At the HSE06-D3(BJ)//r2SCAN+rVV10 level, the reaction O-SbCl2* + Te(SiMe3)2 → O-SbCl(Te(SiMe3))* + SiMe3Cl (ligand swap with a co-reactant; following O-H* + SbCl3 → O-SbCl2* + HCl; the grafted Sb is bonded to one O of the surface) on OH-terminated α-cristobalite SiO<sub>2</sub>(101), 4.9 single SiOH/nm² (1.63 nm² surface cell) (remark: not checked against measurements) shows an activation energy with respect to the adsorbed reactant of 0.87 eV, a ΔE‡ measured from the infinitely separated reactants of -0.33 eV, an activation energy of the reverse reaction starting from the adsorbed products of 1.10 eV and a ΔE‡_overall, largest rise from any state to a subsequent one, desorption step included of 0.87 eV.